| formula | space group | system | functional | remark | Arrhenius activation energy at 300 °C of the net-transport (not tracer) diffusivity of Si (along c) [eV] | log10 of the net-transport (not tracer) diffusivity of Si in cm²/s at 100 °C (along c) | log10 of the net-transport (not tracer) diffusivity of Si in cm²/s at 300 °C (along c) | log10 of the net-transport (not tracer) diffusivity of Si in cm²/s at 400 °C (along c) |
|---|---|---|---|---|---|---|---|---|
| Si₂W | I4/mmm, No. 139 | Si-rich by 0.2 at.% | RPBE + transition-state theory with r²SCAN vibrations | the same calculation in r2SCAN missed its lab check on diffusion in compounds; may not be converged with the cell's size; a lower path may exist | 3.70 | -49.3 | -31.9 | -27.1 |